Simulation summary

Within r²SCAN+U+rVV10 shifted to the HSE06 gap, K2NaMnCl6 [I4/m] is found to have an optical absorption coefficient for vertical transitions at a wavelength of 589 nm of 8.0 per μm.